{"formula": "C₁₂H₈Br₂GeN₂", "sg": "C2/c", "xc": "r²SCAN+rVV10", "mean Bader basin volume (N) [Å³]": 12.3, "mean Bader basin volume (H) [Å³]": 5.8, "mean Bader basin volume (Ge) [Å³]": 19.2, "mean Bader basin volume (C) [Å³]": 10.2, "mean Bader basin volume (Br) [Å³]": 39.5}
{"formula": "NaCaPaO₄", "sg": "Imma", "xc": "r2SCAN", "mean Bader basin volume (Na) [Å³]": 10.4, "mean Bader basin volume (Ca) [Å³]": 12.0, "mean Bader basin volume (Pa) [Å³]": 16.6, "mean Bader basin volume (O) [Å³]": 19.1}
{"formula": "Ba₂PtAg₃Sn₄", "sg": "P-4m2", "xc": "r2SCAN", "mean Bader basin volume (Ba) [Å³]": 27.5, "mean Bader basin volume (Pt) [Å³]": 27.7, "mean Bader basin volume (Ag) [Å³]": 24.1, "mean Bader basin volume (Sn) [Å³]": 26.9}
{"formula": "BiSnF₅", "sg": "C2/c", "xc": "r2SCAN", "mean Bader basin volume (Bi) [Å³]": 18.1, "mean Bader basin volume (Sn) [Å³]": 25.6, "mean Bader basin volume (F) [Å³]": 17.9}
{"formula": "C₆H₅HgN₅S₂", "sg": "C2/c", "xc": "r²SCAN+rVV10", "mean Bader basin volume (Hg) [Å³]": 22.7, "mean Bader basin volume (C) [Å³]": 9.6, "mean Bader basin volume (N) [Å³]": 17.7, "mean Bader basin volume (H) [Å³]": 5.0, "mean Bader basin volume (S) [Å³]": 28.3}
{"formula": "La₁₁Rh₄In₉", "sg": "Cmmm", "xc": "r2SCAN", "mean Bader basin volume (La) [Å³]": 24.6, "mean Bader basin volume (Rh) [Å³]": 25.5, "mean Bader basin volume (In) [Å³]": 32.8}
{"formula": "BaTiSeS₂", "sg": "C222₁", "xc": "r2SCAN", "mean Bader basin volume (Ba) [Å³]": 27.1, "mean Bader basin volume (Ti) [Å³]": 9.0, "mean Bader basin volume (Se) [Å³]": 30.9, "mean Bader basin volume (S) [Å³]": 27.5}
{"formula": "Ce₅NdN₆", "sg": "C2/m", "xc": "r2SCAN", "mean Bader basin volume (Ce) [Å³]": 18.1, "mean Bader basin volume (Nd) [Å³]": 18.0, "mean Bader basin volume (N) [Å³]": 14.9}